a bilayer of MoSiGeN4 (N-Si-N-Mo-N-Ge-N from the bottom) on MoSi2N4 in AbBcBbA CbBaBbC stacking, sites lettered from the bottom, anions in capitals, strained to a common lattice / optB86b-vdW (remark: not checked against measurements) / calculated band gap 1.52 eV
polar orthorhombic (Pca21) Hf0.5Zr0.5O2 with Ce on 12.5% of the cation sites, in-plane lattice fixed to the polar phase's (111) plane at +2% biaxial strain, most stable orientation of this phase, one Hf14Zr14Ce4O64 special quasirandom structure / r²SCAN+rVV10 (remark: not checked against measurements) / calculated band gap (counting any defect levels) 2.21 eV
perovskite-type BaTiO3 in which calcium replaces 6 of the barium atoms and zirconium replaces 6 of the titanium atoms in 8 formula units, one quasi-random supercell, relaxed to zero stress, SG Cc / DD-PBE0 on r²SCAN+rVV10 geometries (remark: not checked against measurements) / calculated band gap 5.11 eV
Ca/Sn co-substituted wurtzite AlN with cation-site fractions of 25% Ca and 25% Sn, unstressed, disorder represented by a single Al24Ca12Sn12N48 quasirandom cell / PBEsol (remark: the same calculation in HSE06 missed its lab check) / calculated band gap (counting any defect levels) 0.40 eV
S-substituted polar orthorhombic Hf0.5Zr0.5O2 (Pca2_1) with S on 1.56% of the anion sites, mechanically free, single SQS configuration Hf16Zr16O63S, uniform polarization flip, spacer layers turn polar and polar layers turn into spacers / HSE06 on r²SCAN+rVV10 geometries (remark: another path to the same state is lower) / calculated band gap (at the transition state) 5.24 eV
P42/nmc tetragonal Hf0.5Zr0.5O2 containing 6.25% strontium and 12.5% tantalum on the metal sites, unstressed, disorder represented by a single Hf13Zr13Ta4Sr2O64 quasirandom cell / HSE06 (remark: not checked against measurements; the tetragonal cell is distorted, and is tetragonal only on average) / calculated band gap (counting any defect levels) 5.16 eV
polar orthorhombic (Pca21) HfO2 with Y on 6.25% of the cation sites and compensating vacancies on 1.56% of the O sites, (001) film, equibiaxial strain 0%, one SQS realization (Hf30Y2O63), lowest unconstrained path found for polarization switching in 32 f.u. / HSE06 on r²SCAN+rVV10 geometries / calculated band gap (at the transition state) 5.26 eV
6-layer WSe2 stack with stacking sequence AbA CaC BcB CaC AbA BcB from bottom to top, stacking written from the bottom layer up, anion sites capitalized / r²SCAN+rVV10 (remark: not checked against measurements) / calculated band gap 1.21 eV
zinc blende AlN with Sr on 8.33% of the cation sites and Si on 8.33% of the cation sites, stress-free, one quasi-random Al40Sr4Si4N48 cell / r²SCAN+rVV10 (remark: the same calculation in HSE06 missed its lab check) / calculated band gap (counting any defect levels) 2.63 eV
SrZrO3 perovskite with 2 Nd on Sr sites and 1 strontium vacancy per 8 f.u., most stable configuration found, stress-free, Pm symmetry / PBEsol (remark: not checked against measurements; 4f levels left out) / calculated band gap 3.79 eV
Zn0.67Mg0.33O, layered hexagonal, buckling suppressed by constraint, Al dopant on 8.33% and compensating V_cation on 4.17% of cation sites, unstressed, disorder represented by a single Zn26Mg16Al4O48 quasirandom cell / r²SCAN (remark: the same calculation in HSE06 missed its lab check) / calculated band gap (counting any defect levels) 2.15 eV
antipolar Pbca-HfO2 with 6.25% of the host cations replaced by yttrium and 6.25% by phosphorus, unstressed, disorder represented by a single Hf28Y2P2O64 quasirandom cell / HSE06 on r²SCAN+rVV10 geometries (remark: not checked against measurements) / calculated band gap (counting any defect levels) 5.54 eV